Computed values

Q: What does TASK give for Si_{B} (5-fold site) in cesium octahydrotriborate (Cmcm) (1 out of 18)?
A: The total spin magnetic moment of the cell is 1.011 Bohr magnetons and the largest on-site spin moment is 0.194 Bohr magnetons.

Q: What does r2SCAN give for Mo substituting for V in Cu3VS4 (I-42m) (1 in 4)?
A: The total spin magnetic moment of the cell is 1.001 Bohr magnetons and the largest on-site spin moment is 0.609 Bohr magnetons.

Q: What does PBEsol give for Ga_{Si} in johannsenite (MnCaSi2O6) (1 out of 8) (remark: not the ground state)?
A: The total spin magnetic moment of the cell is 19 Bohr magnetons and the largest on-site spin moment is 4.211 Bohr magnetons.

Task: estimate the r2SCAN result for a neutral Te-on-Cl antisite in a sheet of SbTeCl (36-atom cell).
Answer: total spin magnetic moment of the cell 1 Bohr magnetons and largest on-site spin moment 0.220 Bohr magnetons

Task: estimate the r2SCAN result for neutral V_{O} (site 2 of 3) in Fe4CaSr3O12 (P4/mmm) (supercell size: 40 atoms) (remark: doubtful).
Answer: total spin magnetic moment of the cell 31.97 Bohr magnetons

Q: What does r2SCAN give for Ge_{Sb} in Au2Cs4AsSb (Amm2) (1 out of 4)?
A: The total spin magnetic moment of the cell is 1 Bohr magnetons and the largest on-site spin moment is 0.223 Bohr magnetons.

Q: What does r2SCAN give for Br_{O} (site 2 of 2) in BiLa3O6 (R-3) (1 out of 24)?
A: The total spin magnetic moment of the cell is 1 Bohr magnetons and the largest on-site spin moment is 0.135 Bohr magnetons.

Q: What does r2SCAN give for As_{Se} in Ag3TeSe3Br (R3m) (1 out of 12)?
A: The total spin magnetic moment of the cell is 1 Bohr magnetons and the largest on-site spin moment is 0.338 Bohr magnetons.

Task: estimate the r2SCAN+rVV10 result for Sb_{Zn} (site 3 of 3) in Zn3HgMg2S6 (Cm) (1 out of 9).
Answer: total spin magnetic moment of the cell 1 Bohr magnetons and largest on-site spin moment 0.339 Bohr magnetons

Task: estimate the r2SCAN+rVV10 result for Au_{Al} in aluminum nitride (F-43m) (1 out of 16).
Answer: total spin magnetic moment of the cell 2 Bohr magnetons and largest on-site spin moment 0.437 Bohr magnetons

Task: estimate the r2SCAN+rVV10 result for neutral V_{O} (site 1 of 3) in βII-lithium manganese silicate (supercell size: 32 atoms).
Answer: total spin magnetic moment of the cell 20 Bohr magnetons and largest on-site spin moment 4.202 Bohr magnetons

Task: estimate the TASK result for Bi_{S} (site 1 of 3) in wurtz-stannite CdAg2SiS4 (1 out of 16).
Answer: total spin magnetic moment of the cell 0.995 Bohr magnetons and largest on-site spin moment 0.374 Bohr magnetons

Task: estimate the r2SCAN+rVV10 result for Sn_{Y} in thortveitite-type yttrium disilicate (1 out of 6).
Answer: total spin magnetic moment of the cell 1 Bohr magnetons and largest on-site spin moment 0.245 Bohr magnetons

Q: What does LDA give for In substituting for Sn in Tl2Sn2S3 (C2/c) (1 in 8)?
A: The total spin magnetic moment of the cell is 1 Bohr magnetons and the largest on-site spin moment is 0.414 Bohr magnetons.

Task: estimate the HSE06+D3(BJ) result for P_{Se} (site 1 of 3) in Sn4TiS7Se3 (P3m1) (P doping level: 16.7%) (remark: doubtful).
Answer: total spin magnetic moment of the cell 0.125 Bohr magnetons and largest on-site spin moment 0.045 Bohr magnetons

Q: What does HSE06 give for Sn substituting for In in Sm3InN (Pm-3m) (1 in 8)?
A: The total spin magnetic moment of the cell is 129.4 Bohr magnetons and the largest on-site spin moment is 5.216 Bohr magnetons.

Task: estimate the HSE06 result for Au_{Ti} in tausonite (strontium titanate) (Au doping level: 12.5%) (remark: doubtful).
Answer: total spin magnetic moment of the cell 0.250 Bohr magnetons and largest on-site spin moment 0.139 Bohr magnetons

Q: What does PBEsol give for Pt_{Ga} in wurtzite gallium arsenide (P63mc) (Pt doping level: 2.78%) (remark: doubtful)?
A: The total spin magnetic moment of the cell is 0.242 Bohr magnetons and the largest on-site spin moment is 0.046 Bohr magnetons.

Task: estimate the MS0 result for neutral Vac_{Sr} (6-fold site) in VSr3Si2O8 (P-3m1) (supercell size: 42 atoms).
Answer: total spin magnetic moment of the cell 7 Bohr magnetons and largest on-site spin moment 2.603 Bohr magnetons

Q: What does PBEsol give for S_{O} in η-carbide-type Ni2Ti4O (1 out of 4) (remark: doubtful: two programs disagree under PBEsol)?
A: The total spin magnetic moment of the cell is 0.000 Bohr magnetons.

Q: What does r2SCAN give for a neutral Ni vacancy in Fe2NiGa (F-43m) (32-atom cell) (remark: doubtful)?
A: The total spin magnetic moment of the cell is 42.22 Bohr magnetons.

Task: estimate the MGGAC result for neutral H_{i} in monoclinic CoBa2Si2O7 (supercell size: 24 atoms).
Answer: total spin magnetic moment of the cell 5.002 Bohr magnetons and largest on-site spin moment 2.719 Bohr magnetons

Task: estimate the TASK result for H_{O} (5-fold site) in Rb2Sb2Al2O7 (P-3m1) (1 out of 14).
Answer: total spin magnetic moment of the cell 1.003 Bohr magnetons and largest on-site spin moment 0.343 Bohr magnetons

Task: estimate the PBEsol result for neutral V_{Fr} in Na2FrP (Pmmn) (supercell size: 32 atoms) (remark: doubtful: the moment doesn't fit the electron count, so bands are partly filled on this k-mesh).
Answer: total spin magnetic moment of the cell 0.852 Bohr magnetons and largest on-site spin moment 0.116 Bohr magnetons

Task: estimate the HSE06 result for Mg-site vanadium in chalcopyrite magnesium silicon arsenide (I-42d) (1 out of 10).
Answer: total spin magnetic moment of the cell 3 Bohr magnetons and largest on-site spin moment 2.544 Bohr magnetons

Task: estimate the r2SCAN result for Ir_{Fe} in iron (Fm-3m) (1 out of 27) (remark: doubtful: the cells may be in different spin or electronic states, so their differences needn't come from the stated change).
Answer: total spin magnetic moment of the cell 70.83 Bohr magnetons

Task: estimate the r2SCAN result for Rh_{Mg} in magnesium oxide (Fm-3m) (1 out of 27).
Answer: total spin magnetic moment of the cell 1 Bohr magnetons and largest on-site spin moment 0.737 Bohr magnetons

Q: What does r2SCAN give for P substituting for S in Na2BeS2 (C2/c) (1 in 12)?
A: The total spin magnetic moment of the cell is 1.002 Bohr magnetons and the largest on-site spin moment is 0.333 Bohr magnetons.

Task: estimate the PBEsol+U result for Fe_{Al} in scandium aluminate perovskite (Pnma) (1 out of 8).
Answer: total spin magnetic moment of the cell 5 Bohr magnetons and largest on-site spin moment 4.284 Bohr magnetons

Q: What does PBEsol give for Al_{Fe} in Fe2CaBa3O9 (P-3m1) (1 out of 4) (remark: doubtful: the moment doesn't fit the electron count, so bands are partly filled on this k-mesh)?
A: The total spin magnetic moment of the cell is 2.502 Bohr magnetons and the largest on-site spin moment is 2.160 Bohr magnetons.

Q: What does r2SCAN give for Cu substituting for Au in Ni3AuC (Pm-3m) (1 in 8) (remark: doubtful)?
A: The total spin magnetic moment of the cell is 4.809 Bohr magnetons.

Q: What does r2SCAN give for Si_{N} in ZnBa3N2O (P4/mmm) (1 out of 8)?
A: The total spin magnetic moment of the cell is 1 Bohr magnetons and the largest on-site spin moment is 0.174 Bohr magnetons.